Calculated properties

DFT-PBEsol predicts that In6P2As3Sb [Cm] has a mass density of 5.391 g/cc, an average distance from each atom to its closest neighbor of 2.597 Å, an a-axis length of 18.70 Å, a lattice parameter b of 4.305 Å, a lattice parameter c of 8.629 Å and a conventional-cell β of 103.3 degrees.
DFT-r2SCAN gives Al2BP3 [P3m1] a mass density of 2.483 g/cc, an average distance from each atom to its closest neighbor of 2.172 Å, an a-axis length of 3.653 Å, a lattice parameter c of 9.124 Å and an average Al-site bond length (4 nearest neighbors) of 2.312 Å.
DFT-PBE gives PbCdSSe [Pmm2] a mass density of 6.519 g/cc, an average distance from each atom to its closest neighbor of 2.742 Å, an a-axis length of 4.320 Å, a lattice parameter b of 5.746 Å, a lattice parameter c of 4.419 Å and an average Cd-site bond length (2 nearest neighbors) of 2.567 Å.
rev-vdW-DF2 gives Pt2PAsSe6 [Cm] a mass density of 7.097 g/cc, an average distance from each atom to its closest neighbor of 2.430 Å, an a-axis length of 6.468 Å, a lattice parameter b of 11.24 Å, a lattice parameter c of 6.612 Å and a conventional-cell β of 109.2 degrees.
DFT-PBEsol gives rutile VO2 [P4_2/mnm] (AFM stacking of FM (110) layers) a mass density of 4.803 g/cc and an average distance from each atom to its closest neighbor of 1.897 Å. As measured, VO2 (rutile, P42/mnm) has a density of 4.67 g/cm³.
DFT-PBEsol gives PbGe7 [Pmm2] a mass density of 5.978 g/cc, an average distance from each atom to its closest neighbor of 2.494 Å, an a-axis length of 4.096 Å, a lattice parameter b of 8.271 Å, a lattice parameter c of 5.868 Å and an average Pb-site bond length (4 nearest neighbors) of 2.683 Å.
DFT-r2SCAN gives AlTaO4 [P1] (Cm order with 62% unlike pairs) a mass density of 6.064 g/cc and an average distance from each atom to its closest neighbor of 1.807 Å. In experiments on AlTaO4 (alumotantite, Pbcn), the density is 7.47 g/cm³.
DFT-PBEsol gives ordered Sn0.75Si0.25O2 [P2/m] a mass density of 6.397 g/cc, an average distance from each atom to its closest neighbor of 1.943 Å, an a-axis length of 4.609 Å, a lattice parameter b of 3.100 Å, a lattice parameter c of 9.308 Å and a conventional-cell β of 91.05 degrees.
DFT-PBE predicts that PbAl2SnO6 [P4/mmm] has a mass density of 7.342 g/cc, an average distance from each atom to its closest neighbor of 2.021 Å, an a-axis length of 3.796 Å, a lattice parameter c of 7.470 Å and an average Al-site bond length (6 nearest neighbors) of 1.892 Å.
DFT-PBE predicts that VFePt3Ni3 [P-4m2] has a mass density of 13.69 g/cc, an average distance from each atom to its closest neighbor of 2.615 Å, an a-axis length of 3.744 Å, a lattice parameter c of 7.512 Å and an average V-site bond length (12 nearest neighbors) of 2.680 Å.
DFT-PBE predicts that ZrMo3Fe3Si6 [Cmm2] (remark: not the ground state) has a mass density of 6.330 g/cc, an average distance from each atom to its closest neighbor of 2.512 Å, an a-axis length of 5.107 Å, a lattice parameter b of 9.038 Å, a lattice parameter c of 8.128 Å and an avg. 1NN shell distance (Si site) of 2.587 Å.
DFT-PBE predicts that zinc-blende ZnS [F-43m] ((001) biaxial strain, ε = +1.5%) has a mass density of 3.984 g/cc, an average distance from each atom to its closest neighbor of 2.363 Å, a shortest S–X distance (X in the first shell) of 2.363 Å, a longest S–neighbour distance in the first coordination sphere of 2.363 Å and a lattice strain perpendicular to the (001) planes of -1.771 %. Experiment gives unstrained ZnS (α, cubic, F-43m) a density of 4.09 g/cm³ (293 K).
DFT-PBEsol gives VLiI2F [P2/m] a mass density of 4.685 g/cc, an average distance from each atom to its closest neighbor of 2.504 Å, an a-axis length of 4.017 Å, a lattice parameter b of 3.841 Å, a lattice parameter c of 7.816 Å and a conventional-cell β of 103.7 degrees.
DFT-PBEsol predicts that MoP [P6_3/mmc] (initialized in the NiAs-type phase) has a mass density of 7.454 g/cc, an average distance from each atom to its closest neighbor of 2.441 Å, an a-axis length of 3.194 Å, a lattice parameter c of 6.400 Å and a smallest separation between any molybdenum atom and another atom of 2.441 Å. Experiment gives MoP (hexagonal, P-6m2) a density of 7.34 g/cm³ (298 K).
DFT-PBE predicts that MgAl [Fd-3m] has a mass density of 2.188 g/cc, an average distance from each atom to its closest neighbor of 3.019 Å and an a-axis length of 8.540 Å.
DFT-PBE gives ordered PbS0.25Se0.25Te0.5 [Pmmm] a mass density of 7.686 g/cc and an average distance from each atom to its closest neighbor of 3.162 Å.